PBEsol + Landauer transport predicts that Al at the Σ3 (112)[1-10] coherent twin boundary in bcc Mo (substituting for Mo, 2.74 solute atoms per nm²) (remark: the same calculation in r2SCAN missed its lab check on pure metals' clean boundaries; the solute hardly binds there; the solute's site lies off the boundary plane; may not be converged) has an added area-specific resistance vs. the undoped boundary of 0.198 fΩ m², a resistance-area product of 0.846 fΩ m², a mean electron reflection probability of 51.2 % and a conductance per area from the Landauer formula of 0.6047 ×10¹⁵ S/m².